Calculated properties

formula	symmetry	system	method	remark	result
ordered In0.5Al0.5N	P3m1	C_N defect (next to 4 Al), 25% C	DFT (PBE)	-	lattice constant a 3.364 Å; lattice constant c 11.30 Å; mean distance from the doped site to its 4 nearest neighbours 2.060 Å; change in volume per atom 4.293 %
demicheleite-(Cl) (bismuth sulfochloride)	-	Sb_S defect, 1 in 8	PBE+D3(BJ)	-	substitution energy 2.32 eV
ordered AlP0.5As0.5 (11-20) surface	P3m1	11.8 Å film	r2SCAN meta-GGA	doubtful: it includes the strain energy of another functional's geometry	surface energy 0.84 J/m2
TiRuSi	Pnma	(001) surface, 14.5 Å film	DFT (PBE)	-	surface energy 2.41 J/m2
BaGa2As2 (010) surface	P21/c	10.1 Å film	PBE0@PBE	-	ionization energy 4.68 eV
InGaSc2Al2N6	Cm	-	WC	doubtful: it includes the strain energy of another functional's geometry	formation energy -1.13 eV/atom
TiFe (110) surface	Pm-3m	10.3 Å film	MACE-MPA-0 (machine-learned potential)	-	surface energy 2.40 J/m2
ordered Ge0.75Sn0.25	P3m1	Ga_Ge defect (next to 1 Ge and 3 Sn), 1 in 27	DFT (PBEsol)	-	substitution energy 0.05 eV